## InSc₂YN₄ [I4/mmm], under +2.25% shear between [110] and [001]
PET-MAD-S 1.6+D3(BJ) (machine-learned potential) results
min. optical phonon freq. at Γ (imag. as negative): 163.7 1/cm

## ScCl₃ [R3̄], +4.5% biaxial strain parallel to (0001)
HSE06+D3(BJ) results
computed minimum direct band gap: 5.335 eV